Calculated properties

Task: estimate the PBEsol result for In2AlGaO6 (R3).
Answer: volumetric mass density 6.601 g/cm3, average nearest-neighbor distance 1.956 Å, cell parameter a 5.205 Å, unit-cell edge length c 13.59 Å, mean separation ⟨d⟩ between gallium and its 6 closest neighbors 2.018 Å and mean separation ⟨d⟩ between aluminum and its 6 closest neighbors 1.944 Å

Task: estimate the PBEsol result for TlAg (Pm-3m).
Answer: volumetric mass density 11.93 g/cm3, average nearest-neighbor distance 3.045 Å, mean separation ⟨d⟩ between thallium and its 8 closest neighbors 3.045 Å and mean separation ⟨d⟩ between silver and its 8 closest neighbors 3.045 Å

Task: estimate the PBE result for LuScS2 (P4/mmm).
Answer: volumetric mass density 6.293 g/cm3, average nearest-neighbor distance 2.655 Å, mean separation ⟨d⟩ between scandium and its 6 closest neighbors 2.656 Å and mean separation ⟨d⟩ between lutetium and its 6 closest neighbors 2.656 Å

Task: estimate the PBE result for Al4MgZnO8 (F-43m).
Answer: volumetric mass density 3.963 g/cm3, average nearest-neighbor distance 1.939 Å, cell parameter a 8.172 Å, mean separation ⟨d⟩ between zinc and its 4 closest neighbors 1.973 Å and mean separation ⟨d⟩ between magnesium and its 4 closest neighbors 1.962 Å

Task: estimate the PBEsol result for Fe4MnPdPt2Ni8 (Fmm2).
Answer: volumetric mass density 11.01 g/cm3, average nearest-neighbor distance 2.487 Å, cell parameter a 7.214 Å, unit cell dimension b 7.227 Å, unit-cell edge length c 14.41 Å and mean separation ⟨d⟩ between palladium and its 12 closest neighbors 2.586 Å

Task: estimate the PBEsol result for KLaSi2O6 (Pmn21).
Answer: volumetric mass density 3.511 g/cm3, average nearest-neighbor distance 1.776 Å, cell parameter a 6.315 Å, unit cell dimension b 6.959 Å, unit-cell edge length c 7.106 Å and mean separation ⟨d⟩ between silicon and its 3 closest neighbors 1.584 Å

Task: estimate the PBEsol result for MgZnCd2O4 (Amm2).
Answer: volumetric mass density 5.648 g/cm3, average nearest-neighbor distance 2.034 Å, cell parameter a 3.374 Å, unit cell dimension b 6.731 Å, unit-cell edge length c 9.800 Å and mean separation ⟨d⟩ between zinc and its 4 closest neighbors 1.989 Å

Task: estimate the PBE result for CoCdSb4 (P21/c).
Answer: volumetric mass density 7.457 g/cm3, average nearest-neighbor distance 2.596 Å, cell parameter a 6.742 Å, unit cell dimension b 6.610 Å, unit-cell edge length c 6.580 Å and conventional-cell β 90.15 degrees

Q: What does PBEsol give for hexagonal LaH3O3?
A: The volumetric mass density is 4.586 g/cm3, the average nearest-neighbor distance is 1.199 Å, the cell parameter a is 6.476 Å, the unit-cell edge length c is 3.786 Å and the mean separation ⟨d⟩ between lanthanum and its 15 closest neighbors is 2.684 Å.
In the lab, it shows a density of 4.445 g/cm³ (hexagonal) and a = 6.52, c = 3.86 Å (hexagonal).

Q: What does PBEsol give for ZrSn2GeO8 (I-4)?
A: The volumetric mass density is 6.717 g/cm3, the average nearest-neighbor distance is 1.933 Å, the cell parameter a is 4.989 Å, the unit-cell edge length c is 10.51 Å, the mean separation ⟨d⟩ between zirconium and its 4 closest neighbors is 2.078 Å and the mean separation ⟨d⟩ between tin and its 4 closest neighbors is 2.088 Å.

Task: estimate the r2SCAN result for GaAl3SbAs3 (Pm).
Answer: volumetric mass density 4.229 g/cm3, average nearest-neighbor distance 2.482 Å, cell parameter a 6.734 Å, unit cell dimension b 4.092 Å, unit-cell edge length c 7.085 Å and conventional-cell β 90.00 degrees

Task: estimate the PBE result for ZnScGaO4 (Imma).
Answer: volumetric mass density 5.039 g/cm3, average nearest-neighbor distance 2.027 Å, cell parameter a 6.043 Å, unit cell dimension b 6.179 Å, unit-cell edge length c 8.615 Å and mean separation ⟨d⟩ between gallium and its 6 closest neighbors 2.042 Å